A 2D form of monoclinic Sn₂GeSSe₅ in Cm (2-layer) was studied in HSE06@PBE, where its computed band gap equals 1.08 eV.

Within AM05, Bi substituting for Sn in SnSiO4 in C2221 (1 in 4) is found to have a net spin moment of the cell of 1 μB and a largest spin moment on one atom of 0.285 μB.